Computed values

the reaction cyclo[CH(O)CHCHCHCH]* → (Cp)* + O* on Ru(10-11) was studied in harmonic transition-state theory on optB88-vdW//rev-vdW-DF2 (remark: the same calculation in rev-vdW-DF2 missed its lab check on barriers), where its decadic logarithm of the forward rate coefficient in s⁻¹ at 200 °C equals 7.7, its decadic logarithm of the forward rate coefficient in s⁻¹ at 300 °C equals 8.7, its decadic logarithm of the forward rate coefficient in s⁻¹ at 400 °C equals 9.4 and its log10 of the reverse rate constant in s⁻¹ at 300 °C, per site at unit coverages equals -2.5.
Within harmonic transition-state theory on optB88-vdW//rev-vdW-DF2, the reaction Mo(CH2CHCH2)Cp(CO)2* + H* → MoCp(CO)2* + CH3CHCH2* on Mo(111) (remark: the same calculation in rev-vdW-DF2 missed its lab check on barriers; the path may rise further; only an estimate, as no saddle converged) is found to have a log10 of the forward rate constant in site⁻¹ s⁻¹ at 200 °C and unit coverages of 4.6, a log10 of the forward rate constant in site⁻¹ s⁻¹ at 300 °C and unit coverages of 6.2, a log10 of the forward rate constant in site⁻¹ s⁻¹ at 400 °C and unit coverages of 7.4 and a log10 of the reverse rate constant in s⁻¹ at 300 °C, per site at unit coverages of -4.5.
the reaction Ir(CH2CHCHCH2)(Cp)* → Ir(CH2CHCCH2)(Cp)* + H* on Ir(211) was studied in harmonic transition-state theory on r²SCAN+rVV10//rev-vdW-DF2 (remark: the same calculation in rev-vdW-DF2 missed its lab check on barriers; the barrier may be far too high, as the path may not begin at the reactant's lowest pose), where its decadic logarithm of the forward rate coefficient in s⁻¹ at 200 °C equals 7.4, its decadic logarithm of the forward rate coefficient in s⁻¹ at 300 °C equals 8.5, its decadic logarithm of the forward rate coefficient in s⁻¹ at 400 °C equals 9.2, its log10 of the reverse rate constant in s⁻¹ at 300 °C, per site at unit coverages equals -4.3 and its log10 of the reactive sticking probability at 300 °C equals 0.0.
Within harmonic transition-state theory on optB88-vdW//rev-vdW-DF2, the reaction Rh(acac)(CO)2* → Rh(CO)2* + acac* on Rh(111) precovered with 5.1 H per nm² (1.57 nm² cell, acac: acetylacetonate) (remark: the same calculation in rev-vdW-DF2 missed its lab check on clean surfaces' barriers; DFT didn't follow the whole path; may be too fast, as any rise to the separated fragments isn't counted) is found to have a decadic logarithm of the forward rate coefficient in s⁻¹ at 200 °C of 2.3, a decadic logarithm of the forward rate coefficient in s⁻¹ at 300 °C of 4.2, a decadic logarithm of the forward rate coefficient in s⁻¹ at 400 °C of 5.6 and a log10 of the reactive sticking coefficient at 300 °C, neglecting site blocking by the layer of 0.0.